First-principles data

Q: What does r²SCAN+rVV10//rev-vdW-DF2 give for N2H4 adsorbed on Ru(10-15) precovered with 1.2 dmbd per nm² (1.69 nm² cell, dmbd: 2,3-dimethylbutadiene) (remark: the same calculation in rev-vdW-DF2 missed its lab check on clean surfaces; the clean surface's cell may differ in width)?
A: The adsorption energy relative to that on the clean surface (positive = destabilized) is 0.18 eV.

Q: What does optB88-vdW//rev-vdW-DF2 give for MoH2Cp2 adsorbed on Mo(110) precovered with 4.6 H per nm² (lateral cell area: 1.75 nm²) (remark: the same calculation in rev-vdW-DF2 missed its lab check on clean surfaces; an adsorbate's ring lies on the surface, and has nearly left its metal; an adsorbed state may be short-lived; it may split as it lands)?
A: The adsorption energy relative to that on the clean surface (positive = destabilized) is 0.16 eV.